1. orthorhombic IrGaGe2 in Cmcm, No. 63, (110) slab, 7.1 Å thick film: MACE-MPA-0 (machine-learned potential) surface energy σ 1.10 J/m²
2. cubic Pt3Al, Cr_Al, on 1 of 8 sublattice sites: r2SCAN density of electronic states g(E) within roughly 0.4 eV on either side of the Fermi level 0.659 states/eV per atom, spin polarisation in the vicinity of the Fermi level 14.11 %, total spin moment per cell 3.217 μ_B, maximum site-projected spin moment 3.162 μ_B